ωB97M-V//PBE0-D3(BJ) run on gas-phase reaction Hf(OMe)4 + NH3 → Hf(NH2)(OMe)3 + MeOH (remark: not checked against measurements; the saddle lies below the separated products; the barrier from the reactants' complex may be much higher) finished: activation enthalpy at 298 K (one step, from separated reactants) = 35.2 kJ/mol, Gibbs energy of activation at 298 K and 1 bar (one step, from separated reactants) = 78 kJ/mol, Gibbs energy of activation at 500 K and 1 bar (one step, from separated reactants) = 106 kJ/mol, Gibbs energy of activation at 700 K and 1 bar (one step, from separated reactants) = 133 kJ/mol